| Formula | Case | Functional | Remark | Result |
|---|---|---|---|---|
| amorphous GeSe2 | one Ne atom, at one cell's lowest site, centred 3.45 Å from the nearest atom of the undisturbed glass, closest contact Ne to Se 3.50 Å, at rest | r2SCAN+rVV10 | a learned potential made the glass | highest harmonic frequency from the guest-only partial Hessian 70 cm⁻¹; 2nd highest harmonic eigenfrequency of the guest with the glass immobilised 40 cm⁻¹ |
| a-SnO₂ | one N2 molecule, static geometry at the minimum-energy site of one simulation cell, centre 1.88 Å from the closest atom of the guest-free glass, closest contact N···O = 2.39 Å | r2SCAN+rVV10 | a learned potential made the glass; for the intact gas, which may also react with the glass | highest harmonic frequency from the guest-only partial Hessian 2470 cm⁻¹; 2nd highest harmonic eigenfrequency of the guest with the glass immobilised 330 cm⁻¹; rigid-host harmonic frequency ω of guest mode 3 (in descending order of frequency) 300 cm⁻¹; guest harm. vib. freq. (4th highest, glass fixed) 270 cm⁻¹; guest harm. vib. freq. (5th highest, glass fixed) 240 cm⁻¹; guest harm. vib. freq. (6th highest, glass fixed) 230 cm⁻¹ |
| a-GeS₂ | one NH3 molecule, static geometry at the minimum-energy site of one simulation cell, centre 1.3 Å from the closest atom of the guest-free glass, closest contact N···Ge = 1.98 Å | r2SCAN+rVV10 | a learned potential made the glass | highest harmonic frequency from the guest-only partial Hessian 3420 cm⁻¹; 2nd highest harmonic eigenfrequency of the guest with the glass immobilised 3280 cm⁻¹; rigid-host harmonic frequency ω of guest mode 3 (in descending order of frequency) 2960 cm⁻¹; guest harm. vib. freq. (4th highest, glass fixed) 1590 cm⁻¹; guest harm. vib. freq. (5th highest, glass fixed) 1580 cm⁻¹; guest harm. vib. freq. (6th highest, glass fixed) 1320 cm⁻¹ |
| amorphous SiOₓ with x = 1.5 (modelled as Si44O66) | one NH3 molecule, at one cell's bottleneck, in a ring of 10 Si and 4 O atoms, centred 1.7 Å from the nearest atom of the undisturbed glass, closest contact H to O 1.98 Å, at the transition state | r2SCAN+rVV10 | the glass is a bond-switching model; for the intact gas, which may also react with the glass; a lower path may be missing | guest harm. vib. freq. (7th highest, glass fixed) 830 cm⁻¹; guest harm. vib. freq. (8th highest, glass fixed) 700 cm⁻¹; guest harm. vib. freq. (9th highest, glass fixed) 430 cm⁻¹; guest harm. vib. freq. (10th highest, glass fixed) 320 cm⁻¹; guest harm. vib. freq. (11th highest, glass fixed) 250 cm⁻¹ |
| a-Na₂Si₂O₅ | one H2O molecule, at one cell's bottleneck, in a ring of 1 Na, 6 Si and 7 O atoms, centred 1.18 Å from the nearest atom of the undisturbed glass, closest contact H to O 1.43 Å, at the transition state | r2SCAN+rVV10 | a learned potential made the glass; bonds of the glass change; for the intact gas, which may also react with the glass; one of the path's saddles is unconfirmed, so the barrier may be too low; a lower path may be missing | guest harm. vib. freq. (7th highest, glass fixed) 410 cm⁻¹; guest harm. vib. freq. (8th highest, glass fixed) 300 cm⁻¹ |